Computed values

tetragonal PdTl6 (P4/mmm) / vdW-DF3-opt2 / cell volume per atom 27.7 Å3/atom
orthorhombic Y3O4Cl (Cmcm), neutral O vacancy (site 1 of 3), 32 atoms per supercell / HISS / theoretical largest spacing between adjacent energy levels near the Fermi level 4.202 eV / theoretical E_LUMO − E_HOMO 1.919 eV
tetragonal SrMnSb2(101) surface (P4/nmm), 4.1 Å slab / PBEsol+DMFT (remark: not the ground state) / maximum long-time d-shell magnetic moment in the paramagnetic phase 3.711 μ_B / max. d-shell μ_inst 3.818 μ_B
tetragonal ordered Cd0.5Hg0.5Te(110) surface (I-42d), 6.9 Å slab / HISS / theoretical smallest direct gap 2.047 eV